DFT results

We ran r²SCAN+rVV10 on Zn₂Sn₂As₃P in No. 5 and found that its computed smallest direct gap is 0.58 eV. We ran DFT-HSE06 on InRe₄C₁₄O₁₄I₃ in No. 15 and found that its computed smallest direct gap is 2.60 eV and its computed band gap including spin-orbit coupling is 2.48 eV. When Ba₃Sr₄O₇ in No. 166 is calculated with DFT-HSE06, the computed smallest direct gap is 4.03 eV. We ran DFT-HSE06 on LiCuAl2Te4 in I-4 and found that its computed smallest direct gap is 2.57 eV and its computed band gap including spin-orbit coupling is 2.35 eV. When Ag₃V₄O₁₂ in No. 1 is calculated with DFT-HSE06, the computed smallest direct gap is 0.81 eV. When MgAl2Se4 in R-3m is calculated with DFT-HSE06, the computed smallest direct gap is 2.09 eV and the computed band gap including spin-orbit coupling is 1.94 eV. When CdInSbTe in No. 31 is calculated with HSE06+D3, the computed smallest direct gap is 1.04 eV, the computed band gap including spin-orbit coupling is 0.82 eV, the crystallographic density Dx is 5.92 g/cm3 and the energy above the convex hull of competing phases is 20 meV atom⁻¹. When AgCuZnSiTe₄ in No. 82 is calculated with DFT-HSE06, the computed smallest direct gap is 1.61 eV and the computed band gap including spin-orbit coupling is 1.40 eV.